DFT results

PBEsol predicts that a neutral missing indium atom (site 2 of 2) in Sc2In2AlN5 (R3m, rhombohedral) (calculated in a cell of 40 atoms) (remark: doubtful) has a total spin magnetic moment of the cell of 0.197 Bohr magnetons and a largest single-site spin moment (m_max) of 0.024 Bohr magnetons. LDA predicts that a sheet of rhombohedral MoS2 (4 monolayers) has a hole effective mass m_h* harmonically averaged over directions of 0.658 m₀. LDA predicts that the (100) surface of Rb2PdTe2 (Immm) (5.9 Å film) has an average nearest-neighbor distance ⟨d_NN⟩ of 2.923 Å, a slab thickness between the outermost nuclei of 4.411 Å and a shortest interatomic contact of 2.532 Å. B3LYP predicts that SnSi2Ge3 (P3m1, trigonal) has a computed width of the largest electronic gap close to E_F of 0.339 eV and a computed E_gap (HOMO-LUMO) of 0.339 eV. PBEsol gives substitutional tantalum on the niobium site in Nb2CP MAX phase (substitution level 1/16) a density of states within about 0.4 eV of the Fermi energy of 0.339 states/eV per atom. MEAM (force field) gives PtNi2 (P21/m, monoclinic) a volume of 12 A^3/atom. PBE predicts that PdNi3Ge2Si2 (Pm) has an a of 5.408 Å, a cell length b of 3.437 Å, a c of 5.908 Å and a lattice parameter β (conventional cell) of 90.30 deg. PBEsol gives the (010) surface of NaAgH2F4 (C2/m) (5.3 Å film) a slab thickness between the outermost nuclei of 3.560 Å and a shortest interatomic contact of 1.089 Å.